Simulation summary

As<sub>2</sub>Ba<sub>2</sub>Cd (No. 36) was studied in HSE, where its calculated band gap equals 1.07 eV.
(NH4)2SnCl6 (Fm-3m) was studied in HSE, where its calculated band gap equals 3.64 eV.
Au<sub>4</sub>Si (No. 20) was studied in HSE, where its calculated band gap equals 0.00 eV.
Within r²SCAN, BaCu<sub>2</sub>Ge<sub>2</sub>La (No. 164) is found to have a calculated band gap of 0.00 eV.